DFT results

Within DFT-r2SCAN, Mn at the Σ5 symmetric tilt grain boundary with [001] tilt axis and (310) GB plane in bcc Mo (Γ = 1/0.78 atoms/nm²) (remark: only its sign was checked against measurements) is found to have a free-surface minus interface segregation energy per solute atom (Rice-Wang, negative = embrittling), with the most stable site on either fracture surface of -1.00 eV and a ΔW_sep per unit area with the solute on its preferred fracture surface, at the most stable site of -0.20 J m-2. P solute atom at the [0001]-tilt Σ7 (21-30) symmetric GB in hexagonal close-packed Ru (Γ = 1/0.61 atoms/nm²) was studied in DFT-r2SCAN (remark: only its sign was checked against measurements; the host has moments that may be an artifact), where its solute-induced change in the work of separation per solute atom in the Rice-Wang model, solute staying where cleavage leaves it (negative = embrittling) equals -1.03 eV and its Δ(2γ_int), solute left at its as-cleaved site equals -0.27 J m-2.